First-principles data

cubic Cs3Ge13Si4 (space group Fd-3m) / DFT-r2SCAN / shear modulus 27 GPa / Young's modulus 67 GPa
ZrCu5 (space group F-43m) / DFT-r2SCAN / shear modulus 66 GPa / Young's modulus 173 GPa
alpha-quartz GeO2 (space group P3121) / DFT (LDA) / shear modulus 23 GPa / Young's modulus 58 GPa; vs measured: GeO2 (amorphous): shear modulus 18 GPa; GeO2 (amorphous, vitreous): Young's modulus 43.3 GPa (298 K)
trigonal Tm2O2Se (space group P-3m1) / DFT-r2SCAN / shear modulus 75 GPa / Young's modulus 188 GPa